First-principles data

cubic Y2O3 in Ia-3, phosphorus substituting for oxygen (PO) by r2SCAN with HSE06 band edges (remark: such peaks were too low in GaN; this method missed its lab check on levels) → photoluminescence peak energy for radiative recombination of a valence-band hole with the defect in charge state -1 2.29 eV
polar orthorhombic (Pca21) HfO2 with Al on 3.12% of the cation sites and Ta on 3.12% of the cation sites, stress-free, one quasi-random Hf30AlTaO64 cell, single domain, axis 1 the long one and 3 along the polarization as counted from fluorite by DFT (LDA) (remark: not checked against measurements) → stiffness tensor element c44 93 GPa, stiffness tensor element c55 97 GPa, stiffness tensor element c66 136 GPa
lanthanum–aluminum co-doped tetragonal Hf0.5Zr0.5O2 (P42/nmc), on 6.25% and 6.25% of cation sites respectively, with 3.12% of O sites vacant as compensation, σ = 0, single SQS configuration, Hf14Zr14La2Al2O62 by r2SCAN+rVV10 (remark: the tetragonal cell is distorted, and is tetragonal only on average) → effective coordination number of aluminum 4.0, mean bond distance of Al to its bonded neighbours 1.805 angstrom, effective coordination number of oxygen 3.1, mean bond distance of O to its bonded neighbours 2.108 angstrom
tmm adsorbed on Ru(0001), tmm: trimethylenemethane by RPBE//rev-vdW-DF2 (remark: the same calculation in rev-vdW-DF2 missed its lab check) → ΔE_form (ref. CH4(g) and H2(g)) 3.77 eV